Simulation summary

rhombohedral Al2Ga2InAs5(11-20) surface (R3m), d_slab = 4.1 Å by PBEsol → theoretical band gap 1.66 eV
monoclinic manganese tungsten oxide(001) surface (P2/c), d_slab = 7.5 Å by HSE06 → net magnetic moment 0.83 μB/atom
tetragonal CaNa2OF2 (P4/mmm), neutral Ca vacancy (V_Ca), 24-atom supercell, elemental reference states by optB88-vdW → formation energy 9.31 eV
trigonal Tl9ScYLa (P3m1) by PBEsol → formation energy -0.29 eV/atom
CrB-type nickel monoboride by PBE → density of states within about 0.2 eV of the Fermi level 0.284 states/eV per atom, mean Fermi velocity 4.769 10⁵ m/s
hexagonal InTaS2(11-20) surface (P-6m2), d_slab = 10.0 Å by PBE → work function 4.13 eV
monoclinic SnGe3C4 (Pm), Ge-site Li (Li_Ge) (site 1 of 3), 1-in-12 replacement by PBE+D3(BJ) (remark: doubtful: it includes the strain energy of another functional's geometry) → substitution energy 0.77 eV
triclinic Al3GaAs4 (P1) by PBEsol → lattice constant a 4.018 Å, lattice constant b 6.949 Å, lattice constant c 6.953 Å
orthorhombic potassium iodide (Immm), I-site S (S_I), doped at 1 in 16, biaxially strained by -2.25% in the (110) plane by SevenNet-l3i5 (machine-learned potential) → substitution energy 1.85 eV
Ti (P6/mmm), (0001) surface, 4.7 Å film by MEAM (force field) → surface energy 2.17 J/m2; vs experiment: Ti (phase not stated): mean surface energy 1.69 J/m² (at melting point)
Al6Co, (001) film, around 13 angstroms thick, outermost aluminum swapped out for gallium by PBE → work function 4.12 eV
monoclinic ZnPS3 (C2/m) by r2SCAN+D3(BJ) → mean electron effective mass 0.32 m_e